Simulation summary

Compound, Space group, Case, Theory, Remark, Static permittivity
monoclinic CaCd2Rb2Te4, "C2/m, monoclinic", -, r²SCAN, -, 10.9
cubic AgC4InN4, "P-43m, cubic", at 3 GPa, GGA-PBEsol, -, 3.4
orthorhombic ordered In0.2Al0.8P, "Imm2, orthorhombic", -, GGA-PBEsol, -, 11.1
RbTaSCl4, C2, +1% biaxial strain in the (010) plane, r²SCAN, -, 6.6
tetragonal F2SSr2, "I4/mmm, tetragonal", -, GGA-PBEsol, -, 13.5
Li2LaAlO4, I-42m, +0.8% biaxial strain in the (110) plane, GGA-PBEsol, -, 14.7
tetragonal BeSe2Zn, "P-4m2, tetragonal", -, LDA, -, 8.9
orthorhombic Ca2SnTe3, "Immm, orthorhombic", -, GGA-PBEsol, doubtful, 39.1